{"compound": "monoclinic CuCoPd2O4", "space_group": "P2/m", "method": "PBEsol", "remark": "doubtful", "ΔE_mix vs. R-3m PdCoO2 and R-3m PdCuO2 [meV per atom]": 0.174}